DFT results

Compound & Symmetry & System & Theory & Result & experiment \\
\hline
monoclinic Fe$_2$CoNi$_3$ & P2/m, #10 & - & DFT-r2SCAN & density 8.714 g cm⁻³; mean nearest-neighbour distance 2.473 Å; lattice parameter a 4.333 Å; lattice constant b 2.489 Å; length of lattice vector c 6.126 Å; interaxial angle β in the conventional cell 90.07 ° & - \\
trigonal Ga$_2$In$_4$As$_3$Sb$_3$ & P3m1, #156 & - & DFT-r2SCAN & density 5.484 g cm⁻³; mean nearest-neighbour distance 2.652 Å; lattice parameter a 4.387 Å; length of lattice vector c 21.59 Å; ⟨d$_{NN}$⟩ (In site, 4-fold coordination) 2.739 Å & - \\
cubic WCu$_3$ & Fm$\bar{3}$m, #225 & biaxial ε$_∥$ = -3.6%, (001) plane & DFT-r2SCAN & density 12.33 g cm⁻³; mean nearest-neighbour distance 2.546 Å; shortest bond length from Cu to its first coordination sphere 2.546 Å; maximum distance from Cu to its first-shell neighbors 2.546 Å; strain component in the direction normal to (001) 7.685 % & - \\
θ-Ni$_2$Si & - & - & DFT-r2SCAN & density 7.559 g cm⁻³; mean nearest-neighbour distance 2.311 Å; lattice parameter a 3.871 Å; length of lattice vector c 4.924 Å; avg. 1NN shell distance (Ni site) 2.485 Å & density = 7.91 g/cm³ (θ, hexagonal, high-temperature), a = 3.805, c = 4.89 Å (θ (Ni2In type)) \\
TaRu5CoAl5 & I-4m2 & - & DFT-r2SCAN & density 9.081 g cm⁻³; mean nearest-neighbour distance 2.575 Å; lattice parameter a 4.240 Å; length of lattice vector c 17.91 Å; ⟨d$_{NN}$⟩ (Ta site, 8-fold coordination) 2.633 Å & - \\
tetragonal SrEuPd$_4$Sn$_4$ & P4mm, #99 & - & DFT-PBEsol & density 8.464 g cm⁻³; mean nearest-neighbour distance 2.801 Å; lattice parameter a 4.582 Å; length of lattice vector c 10.65 Å; avg. 1NN shell distance (Pd site) 2.658 Å & - \\
tetragonal ZnMoF$_6$ & P4/mmm, #123 & P4/mmm atomic arrangement with 33% mixed pairs & DFT-r2SCAN & density 3.538 g cm⁻³; mean nearest-neighbour distance 1.949 Å & - \\
rhombohedral InSbF$_6$ & R$\bar{3}$, #148 & - & DFT-HSE06 & density 4.142 g cm⁻³; mean nearest-neighbour distance 2.036 Å; lattice parameter a 7.762 Å; length of lattice vector c 8.081 Å; ⟨d$_{NN}$⟩ (Sb site, 6-fold coordination) 1.899 Å & - \\
Nb4CrOsB4 & P4/m & - & DFT-PBEsol & density 9.536 g cm⁻³; mean nearest-neighbour distance 2.184 Å; lattice parameter a 5.910 Å; length of lattice vector c 3.276 Å; ⟨d$_{NN}$⟩ (Os site, 12-fold coordination) 2.633 Å & - \\
VCu5 & Cmmm & - & DFT-PBEsol & density 8.518 g cm⁻³; mean nearest-neighbour distance 2.529 Å; lattice parameter a 3.708 Å; lattice constant b 10.74 Å; length of lattice vector c 3.607 Å; ⟨d$_{NN}$⟩ (Cu site, 12-fold coordination) 2.567 Å & - \\
rhombohedral Hf$_2$In$_2$C & R$\bar{3}$m, #166 & - & DFT-r2SCAN & density 10.23 g cm⁻³; mean nearest-neighbour distance 2.481 Å; lattice parameter a 3.330 Å; length of lattice vector c 30.35 Å; ⟨d$_{NN}$⟩ (Hf site, 3-fold coordination) 2.270 Å & - \\
monoclinic ScIrTiSi$_2$ & C2/m, #12 & - & DFT-r2SCAN & density 7.094 g cm⁻³; mean nearest-neighbour distance 2.492 Å; lattice parameter a 9.779 Å; lattice constant b 4.037 Å; length of lattice vector c 9.298 Å; interaxial angle β in the conventional cell 119.5 ° & - \\